Computed values

Calculations on monoclinic Hf2CN (C2/m) with r2SCAN yield a shortest C–neighbor distance in the first coordination shell of 2.264 angstrom and a largest C–ligand distance in the first coordination shell of 2.297 angstrom.